crystal & space group & method & result \\
\hline
tetragonal La₂ScPd₂ & P4/mbm & r2SCAN & number of electrons in occupied 5d states per La atom 2.3; occupied La 5d band center relative to the Fermi level -1.98 eV; number of electrons in occupied 4f states per La atom 0.2; occupied La 4f band center relative to the Fermi level -1.97 eV; number of electrons in occupied 3d states per Sc atom 1.6; occupied Sc 3d band center relative to the Fermi level -1.17 eV \\
rhombohedral CeHf₃N₄ & R-3m & r2SCAN & ⟨q_Bader⟩(Ce) 1.31 e; ⟨q_Bader⟩(Hf) 2.14 e; ⟨q_Bader⟩(N) -1.93 e \\
trigonal Ca₂EuBi₂ & P-3m1 & r2SCAN+rVV10 & size of the spin moment per europium atom with spin-orbit interaction included 6.93 μ_B \\
monoclinic AgVTe₄ & C2/m & r2SCAN+rVV10 & shortest Ag–Te distance 2.70 Å; shortest V–Te distance 2.74 Å \\